{"compound": "orthorhombic CaMn₂O(PO₄)₂", "space_group": "Pnma", "method": "r²SCAN+U", "field gradient Vzz (Ca) [×10²¹ V/m²]": 2.37, "field gradient's asymmetry (Ca)": 0.35, "quadrupole coupling size (Ca) [MHz]": 2.34, "highest NQR line (Ca) [MHz]": 0.494}
{"compound": "Y2IrPdAl4", "space_group": "Amm2", "method": "DFT-r2SCAN", "field gradient Vzz (Pd) [×10²¹ V/m²]": 4.03, "field gradient's asymmetry (Pd)": 0.21, "quadrupole coupling size (Pd) [MHz]": 64.4, "highest NQR line (Pd) [MHz]": 19.1}
{"compound": "orthorhombic Ba₈AgAu₂N", "space_group": "Cmmm", "method": "DFT-r2SCAN", "field gradient Vzz (Ag) [×10²¹ V/m²]": 2.99, "field gradient's asymmetry (Ag)": 0.39, "field gradient Vzz (N) [×10²¹ V/m²]": 0.60, "field gradient's asymmetry (N)": 0.78, "quadrupole coupling size (N) [MHz]": 0.298, "highest NQR line (N) [MHz]": 0.281}
{"compound": "orthorhombic BaCo₂Ge₂", "space_group": "Fddd", "method": "DFT-r2SCAN", "field gradient Vzz (Ba) [×10²¹ V/m²]": 8.12, "field gradient's asymmetry (Ba)": 0.85, "quadrupole coupling size (Ba) [MHz]": 46.3, "highest NQR line (Ba) [MHz]": 25.8, "field gradient Vzz (Co) [×10²¹ V/m²]": 3.27, "field gradient's asymmetry (Co)": 0.89}